Simulation summary

We ran PBEsol ΔSCF on r2SCAN+rVV10 geometries on a surface Pt atom (bonded to 9 Pt, and to Cl of the adsorbate; 0.1 Å above the adsorbate-free surface's top heavy atom) beside intact adsorbed SiMe3Cl on adsorbate-free Pt(111) (coverage 0.94 per nm²) (remark: its lab check passed, but had no case like this; at best metastable, as a reacted form is lower) and found that its EB(Pt 4f7/2) (EF = 0, calibrated to one experimental line) is 70.85 eV and its XPS chemical shift of Pt 4f7/2 from the substrate component is -0.21 eV.